DFT results

compound; functional; remark; electronic energy of reaction [eV]; thermodynamic driving force as ΔG of reaction at 200 °C, each gas at 1 bar [eV]; thermodynamic driving force as ΔG of reaction at 300 °C, each gas at 1 bar [eV]; thermodynamic driving force as ΔG of reaction at 400 °C, each gas at 1 bar [eV]
reaction 2 MoOCl3(g) + Si2H6(g) → Mo(s) + MoO2Cl2(g) + 2 SiCl2(g) + 3 H2(g); rev-vdW-DF2; this method missed its lab check, putting depositions too far uphill; -0.17; -1.84; -2.15; -2.46